Computed values

IrAl in Pm-3m, vacancy-mediated migration of titanium, replacing iridium, with an iridium-site vacancy as its partner
functional: PBEsol on r2SCAN geometries
remark: not checked against measurements; an upper bound; activation energies built on it missed their lab check
E_m (3D): 4.78 eV
highest transition-state energy among the impurity hops, referenced to the ground-state impurity–vacancy complex: 2.27 eV

TaSi2 in P6222, In migration by the vacancy mechanism, on Si's site, paired with a vacancy of Si
functional: optB86b-vdW on r2SCAN geometries
remark: not checked against measurements; activation energies built on it missed their lab check
migration energy in the (001) plane: 0.90 eV
upper-bound activation energy for migration in three dimensions: 0.99 eV
highest transition-state energy among the impurity hops, referenced to the ground-state impurity–vacancy complex: 0.63 eV

Ti5Si3 in P63/mcm, Be migration by the interstitial mechanism
functional: r2SCAN
remark: not checked against measurements
energy barrier for migration parallel to [001]: 1.41 eV
E_m (3D): 2.55 eV
highest saddle-point energy along the Be diffusion path relative to bulk Be: 2.25 eV

TiSi in Pnma, W migration by the interstitial mechanism, axes b < c < a
functional: RPBE on r2SCAN geometries
remark: not checked against measurements; a lower path may be missing
energy barrier for migration parallel to [010]: 1.22 eV
E_m (3D): 1.60 eV
highest saddle-point energy along the W diffusion path relative to bulk W: 6.69 eV
diffusion barrier between interstitial sites, excluding paths that rest on a host atom's site: 0.51 eV

RuTi in Pm-3m, vacancy-mediated migration of nickel, replacing titanium, with a titanium-site vacancy as its partner
functional: RPBE on r2SCAN geometries
remark: not checked against measurements; an upper bound; activation energies built on it missed their lab check
E_m (3D): 2.44 eV
highest transition-state energy among the impurity hops, referenced to the ground-state impurity–vacancy complex: 2.03 eV

titanium in P63/mmc, diffusion of interstitial iron
functional: r2SCAN
remark: not checked against measurements; activation energies built on it missed their lab check
energy barrier for migration parallel to [001]: 0.26 eV
upper-bound activation energy for migration in three dimensions: 0.47 eV

diffusion of the pair of substitutional C and a vacancy on Si sites along the (011) twin boundary in C54 TiSi2, axis convention a < b < c (shortest to longest)
functional: r2SCAN
remark: not checked against measurements
barrier height for diffusive migration along [100]: 1.26 eV
barrier height for diffusive migration along [01-1]: 1.02 eV
lowest-direction migration energy relative to bulk: -0.31 eV
migration barrier in the easiest direction minus the bulk's, plus the segregation energy: -0.28 eV

diffusion of the pair of substitutional Si and a vacancy on Ti sites along the Σ13 (510)[001] symmetric tilt grain boundary in rock-salt TiN
functional: r2SCAN
remark: not checked against measurements
barrier height for diffusive migration along [1-50]: 3.91 eV

ruthenium aluminide in Pm-3m, vacancy-mediated migration of palladium, Pd substituting for Al together with an Al vacancy as the initial state, whose lowest-energy solute-vacancy complex places Pd on an Ru site
functional: RPBE on r2SCAN geometries
remark: not checked against measurements; a structure wasn't relaxed in its final electronic state; a lower, disordered structure isn't counted; an upper bound; activation energies built on it missed their lab check
E_m (3D): 2.97 eV
highest transition-state energy among the impurity hops, referenced to the ground-state impurity–vacancy complex: 1.01 eV

MoC in P-6m2, Sn migration by the interstitial mechanism
functional: r2SCAN
remark: not checked against measurements
migration energy in the (001) plane: 2.93 eV
upper-bound activation energy for migration in three dimensions: 4.14 eV
highest saddle-point energy along the Sn diffusion path relative to bulk Sn: 14.56 eV

Ta2AlC in P63/mmc, diffusion of interstitial cadmium
functional: optB86b-vdW on r2SCAN geometries
remark: not checked against measurements
migration energy in the (001) plane: 0.14 eV
upper-bound activation energy for migration in three dimensions: 10.98 eV
highest saddle-point energy along the Cd diffusion path relative to bulk Cd: 3.17 eV

zirconium carbide in Fm-3m, v_Zr migration, host-atom diffusion
functional: optB86b-vdW on r2SCAN geometries
remark: not checked against measurements; a lower resting form isn't counted; activation energies built on it missed their lab check
E_m (3D): 4.54 eV

zirconium nitride in Fm-3m, vacancy-mediated migration of yttrium, replacing zirconium, with a zirconium-site vacancy as its partner
functional: RPBE on r2SCAN geometries
remark: not checked against measurements; activation energies built on it missed their lab check
E_m (3D): 4.09 eV
highest transition-state energy among the impurity hops, referenced to the ground-state impurity–vacancy complex: 3.80 eV

tungsten disilicide in I4/mmm, vacancy-mediated migration of niobium, replacing tungsten, with a tungsten-site vacancy as its partner
functional: RPBE on r2SCAN geometries
remark: not checked against measurements; a structure wasn't relaxed in its final electronic state; an upper bound; activation energies built on it missed their lab check
migration energy in the (001) plane: 6.50 eV
upper-bound activation energy for migration in three dimensions: 9.26 eV
highest transition-state energy among the impurity hops, referenced to the ground-state impurity–vacancy complex: 5.95 eV

substitutional W–V_Rh pair diffusion along the Σ3 (111)[1-10] symmetric tilt grain boundary in CsCl-type RhAl
functional: RPBE
remark: not checked against measurements; a path might leave an antisite behind
barrier height for diffusive migration along [1-10]: 2.46 eV
barrier height for diffusive migration along [11-2]: 2.46 eV
lowest-direction migration energy relative to bulk: -1.05 eV
migration barrier in the easiest direction minus the bulk's, plus the segregation energy: -1.78 eV

Ag in Fm-3m, W migration by the vacancy mechanism, on Ag's site, paired with a vacancy of Ag
functional: PBEsol on r2SCAN geometries
remark: not checked against measurements
E_m (3D): 1.40 eV
highest transition-state energy among the impurity hops, referenced to the ground-state impurity–vacancy complex: 1.40 eV
solute–vacancy binding enthalpy at 0 K (positive when the pair is bound): -0.01 eV

IrSi in Pnma, Zn migration by the interstitial mechanism, axes b < a < c
functional: optB86b-vdW on r2SCAN geometries
remark: not checked against measurements
energy barrier for migration parallel to [010]: 0.37 eV
migration energy in the (100) plane: 0.85 eV
E_m (3D): 1.20 eV
highest saddle-point energy along the Zn diffusion path relative to bulk Zn: 2.42 eV

Ti2AlN in P63/mmc, Li migration by the vacancy mechanism, on Al's site, paired with a vacancy of Al
functional: PBEsol on r2SCAN geometries
remark: not checked against measurements; activation energies built on it missed their lab check
migration energy in the (001) plane: 0.80 eV
highest transition-state energy among the impurity hops, referenced to the ground-state impurity–vacancy complex: 0.67 eV

Pd2Si in P-62m, Pd migration by the vacancy mechanism, self-diffusion
functional: r2SCAN
remark: not checked against measurements; activation energies built on it missed their lab check
E_m (3D): 0.90 eV

zirconium disilicide in Cmcm, vacancy-mediated migration of copper, on Zr's site, paired with a Zr vacancy, axes c < a < b
functional: r2SCAN
remark: not checked against measurements; activation energies built on it missed their lab check
energy barrier for migration parallel to [100]: 3.16 eV
in-plane (010) migration barrier, upper bound: 3.46 eV
upper-bound activation energy for migration in three dimensions: 5.37 eV
highest transition-state energy among the impurity hops, referenced to the ground-state impurity–vacancy complex: 3.16 eV

OsAl in Pm-3m, Al migration by the vacancy mechanism, self-diffusion
functional: optB86b-vdW on r2SCAN geometries
remark: not checked against measurements; activation energies built on it missed their lab check
E_m (3D): 3.50 eV

Ti3SiC2 in P63/mmc, La migration by the vacancy mechanism, on Si's site, paired with a vacancy of Si
functional: PBEsol on r2SCAN geometries
remark: not checked against measurements; activation energies built on it missed their lab check
migration energy in the (001) plane: 0.69 eV
highest transition-state energy among the impurity hops, referenced to the ground-state impurity–vacancy complex: 0.37 eV

diffusion of the pair of substitutional Cu and a vacancy on Al sites along the coincidence interface of Al3Sc(111) with Ta-terminated WC-type TaN(0001), matched at 1:4 surface cells, rotated by 0°, TaN strained by -1.6% and -1.6%
functional: r2SCAN
remark: this method missed its lab check; an idealized interface
barrier height for diffusive migration along [10-1]: 1.21 eV
barrier height for diffusive migration along [-12-1]: 1.21 eV
lowest-direction migration energy relative to bulk: 0.07 eV
migration barrier in the easiest direction minus the bulk's, plus the segregation energy: 0.66 eV

tungsten in Pm-3n, vacancy-mediated migration of molybdenum, replacing tungsten, with a tungsten-site vacancy as its partner
functional: r2SCAN
remark: not checked against measurements
energy barrier for migration parallel to [100]: 2.96 eV
upper-bound activation energy for migration in three dimensions: 3.05 eV
highest transition-state energy among the impurity hops, referenced to the ground-state impurity–vacancy complex: 1.90 eV
solute–vacancy binding enthalpy at 0 K (positive when the pair is bound): 0.03 eV

divanadium nitride in P-31m, diffusion of interstitial iridium
functional: optB86b-vdW on r2SCAN geometries
remark: not checked against measurements
migration energy in the (001) plane: 2.53 eV
upper-bound activation energy for migration in three dimensions: 3.39 eV
highest saddle-point energy along the Ir diffusion path relative to bulk Ir: 7.03 eV

hafnium carbide in Fm-3m, vacancy-mediated migration of platinum, replacing hafnium, with a hafnium-site vacancy as its partner
functional: optB86b-vdW on r2SCAN geometries
remark: not checked against measurements; an upper bound; activation energies built on it missed their lab check
E_m (3D): 5.73 eV
highest transition-state energy among the impurity hops, referenced to the ground-state impurity–vacancy complex: 4.12 eV

Mo2C in Pbcn, Pt migration by the interstitial mechanism, axes a < c < b
functional: optB86b-vdW on r2SCAN geometries
remark: not checked against measurements; a lower, disordered structure isn't counted
energy barrier for migration parallel to [001]: 0.85 eV
E_m (3D): 1.82 eV
highest saddle-point energy along the Pt diffusion path relative to bulk Pt: 6.21 eV